Computed values

At the an independent-particle absorption spectrum (r2SCAN, shifted to G0W0's gap) level, claudetite II (As2O3) [#14] shows a Δn at 230 nm of 0.105, an index of refraction at 230 nm of 2.14 and a theoretical energy of the absorption threshold above the fundamental gap of 0.19 eV. Experiment gives it a size of the birefringence of 0.14 (claudetite, greatest minus least index) and a refractive index of 1.92 (claudetite, at 589 nm, anisotropic crystal).